DFT results

As measured, MgAs4 (P41212) has a formation enthalpy of -126 kJ/mol (298 K). Within DFT-r2SCAN, MgAs₄ (P2₁/c) is found to have a formation energy per atom of -0.31 eV/atom.
Within DFT-HSE06, the (101̄0) face of TaAs (P6₃/mmc) (17.3 Å film) (remark: doubtful: it includes the strain energy of another functional's geometry) is found to have a surface energy γ of 1.74 J/m^2.